We ran LDA on YNpSb₂ (P4/mmm, #123) (remark: doubtful: it includes the strain energy of another functional's geometry) and found that its E_mix (ref. NpSb and YSb, both Fm3̄m) is 5.053 meV atom⁻¹.